Simulation summary

| formula | system | functional | remark | ionization potential (IP) [eV] |
|---|---|---|---|---|
| BiSbSe₃ | freestanding sheet | r²SCAN | doubtful | 5.9 |